Q: What does r2SCAN give for TiO$_5$Se [No. 15]?
A: The nearest neighbours (Se–O) is 1.61 Å and the nearest neighbours (Ti–O) is 1.77 Å.

Task: estimate the r2SCAN+rVV10 result for CdAg$_2$GeTe$_3$Se [No. 8].
Answer: elastic constant (C44) 16.7 GPa, elastic constant (C55) 19.3 GPa, elastic constant (C66) 8.1 GPa, elastic constant (C15) 0.7 GPa, elastic constant (C25) 2.7 GPa and elastic constant (C35) 2.1 GPa

Q: What does r2SCAN give for Sn$_2$RhNiSr [No. 129]?
A: The electrons per atom (filled shells, Ni 3d) is 9.0, the band centre from the Fermi level (filled shells, Ni 3d) is -1.66 eV, the electrons per atom (filled shells, Rh 4d) is 8.5, the band centre from the Fermi level (filled shells, Rh 4d) is -2.36 eV, the electrons per atom (filled shells, Sn 5s) is 1.5 and the band centre from the Fermi level (filled shells, Sn 5s) is -7.62 eV.

Q: What does r2SCAN give for Ac$_3$YRb$_4$O$_8$ [No. 166]?
A: The electron mass (in the ab plane) is 0.42 m_e and the electron mass (along c) is 0.46 m_e.

Q: What does r2SCAN give for IrCa$_2$Ge$_2$ [No. 127]?
A: The quadrupole coupling size (Ge) is 25.0 MHz and the highest NQR line (Ge) is 4.04 MHz.

Task: estimate the r2SCAN result for PdNi$_2$La$_2$ [No. 127].
Answer: elastic constant (C11) 73.4 GPa, elastic constant (C12) 74.5 GPa, elastic constant (C13) 60.5 GPa, elastic constant (C33) 122 GPa, elastic constant (C44) 15.9 GPa and elastic constant (C66) 14.7 GPa

Task: estimate the r2SCAN result for Li$_3$HSe [No. 221].
Answer: electron effective mass 0.42 electron masses

Q: What does r2SCAN+rVV10 shifted to the HSE06 gap give for TlK$_3$Cs$_2$Cl$_6$ [No. 12]?
A: The onset of direct absorption at 1 per μm is 5.29 eV, the calculated onset above band gap is 0.07 eV, the onset of direct absorption at 10 per μm is 5.50 eV, the direct absorption at 589 nm is 0.00 per μm and the efficiency of an ideal solar cell 0.5 μm thick by direct absorption is 0.0 %.